First-principles data

* HCOOH/Ru(0001) (methylcyclopentadienyl precoverage 1.9 nm⁻²), 1.59 nm² cell: rev-vdW-DF2 shortest interfacial O–Ru bond, adsorbate O to surface Ru 2.20 Å, maximum O–C bond distance in the adsorbate 1.31 Å, C–H bond distance in the adsorbate 1.10 Å, O–H bond distance in the adsorbate 1.04 Å